Computed values

Within GGA-PBE, orthorhombic SrMgH4 (Cmc2_1) (2 GPa) is found to have a mean atomic volume of 12 Å³ per atom.